crystal & space group & system & functional & result \\
\hline
SnGe$_{5}$Si$_{2}$ & Pm, monoclinic & neutral Ge on the Sn site (Ge$_{\mathrm{Sn}}$), 32-atom supercell, elemental reference states & PET-MAD-S 1.6 (machine-learned potential) & defect formation energy -0.33 eV \\
NbAu2 & P6/mmm & Ga substituting for Nb, 1 in 9 & PBEsol+D3(BJ)+SOC & density of states within about 0.4 eV of the Fermi level 0.415 states/eV per atom \\